We ran PBEsol ΔSCF on r²SCAN+rVV10 geometries on an S atom (bonded to H and C, and to Ni of the surface) of intact adsorbed EtSH on bare NiSi(010), in the setting Pnma, whose b is the shortest axis (coverage 0.89 per nm²) (remark: not checked against measurements; the thin slab distorts; the surface is metastable, as it has a lower form; at best metastable, as a reacted form is lower) and found that its core-level S 2p3/2 binding-energy shift (relative to S bonded to H and C in gaseous EtSH, after adding the adsorbate-free surface's work function) is -0.78 eV. When the CH4/Cu2O(111) adsorption system with a bare substrate (molecular adsorption, coverage 0.81 nm⁻²) is calculated with r²SCAN+rVV10 (remark: distant slab atoms move, so it may depend on the cell's size; the surface is metastable, as it has a lower form), the adsorption-induced deformation energy of the surface is 0.23 eV, the adsorbate strain energy (distortion/interaction analysis) is 0.06 eV, the interaction energy (E_int) of the distorted fragments, adsorbate and surface is -0.62 eV, the Ec^nl contribution to E_ads is -0.14 eV, the zero-point energy change upon adsorption (ΔZPE) is 0.02 eV and the highest harmonic wavenumber of the adsorbate is 3173 cm-1.